(001)-oriented SrTiO₃/BaTiO₃ perovskite superlattice, 1/1 cation-layer stacking, stress-free
functional: HSE06 on r2SCAN+rVV10 geometries
remark: not checked against measurements
energy measured from the phase-separated perovskites 0.5 SrTiO₃ + 0.5 BaTiO₃: 13.5 meV per formula unit

perovskite SrTiO3 with 4 Ba for Sr in 8 formula units, one quasi-random cell, stress-free
functional: r2SCAN+rVV10
remark: not checked against measurements
energy measured from the phase-separated perovskites 0.5 SrTiO₃ + 0.5 BaTiO₃: 21.4 meV per formula unit